{"formula": "Ir (111)/single-layer antimonene contact", "xc": "r2SCAN+rVV10", "work per unit area to rigidly separate the interface [J m-2]": 1.881, "vertical distance between the monolayer and the surface [Å]": 2.386, "WF of the contact [eV]": 5.622, "vacuum level shift on adding the 2D layer [eV]": -1.095}
{"formula": "SiGe (110) with a PdGa5 overlayer", "xc": "r²SCAN", "interface energy E_int [J m-2]": 0.58}
{"formula": "Cr (110) in contact with NaCl (001)", "xc": "r2SCAN+rVV10", "interface distance d_int [Å]": 2.15}
{"formula": "F-terminated diamond (100) with a TiSi2 overlayer", "xc": "r²SCAN", "interface energy E_int [J m-2]": -2.57}
{"formula": "4H-SiC (000-1) with a ZrW2 overlayer", "xc": "r²SCAN", "interface energy E_int [J m-2]": 0.72}
{"formula": "monoclinic CoGe (001)/fluorite CaF2 (111) interface", "xc": "r2SCAN+rVV10", "minimum atom–atom distance between film and substrate [Å]": 1.98, "interfacial dipole [eV]": 0.49}
{"formula": "NiSi(100)/Si(111) contact with Sb dopant atoms on interfacial Si sites", "case": "1.3×10¹⁴ cm⁻²", "xc": "r²SCAN", "remark": "an idealized interface; this method failed its lab check", "electron SBH [eV]": 0.28, "p-type Schottky barrier height [eV]": 0.49}
{"formula": "fluorite CaF2 (111)/fcc Au (111) interface", "xc": "r2SCAN+rVV10", "remark": "an idealized interface; this method failed its lab check", "inverse interface capacitance 1/Ci (ions relaxed) [m²/F]": 2.0, "EOT increase with ions allowed to relax [Å]": 0.7}